compound, symmetry, system, theory, result
IrRuY, Imma, -3.6% biaxial strain in the (001) plane, r²SCAN, volume 17.4 Å³ per atom
HfPtTe4, P1, -, rev-vdW-DF2, computed band gap 0.00 eV